Simulation summary

* MnCrCaP$_{2}$ (#119), +3% biaxial strain in the (100) plane: SCAN+rVV10 magnetic moment 0.8 μB/atom
* RuLa$_{2}$LiO$_{6}$ (#12): GGA-PBEsol (remark: not the ground state) magnetic moment 0.3 μB/atom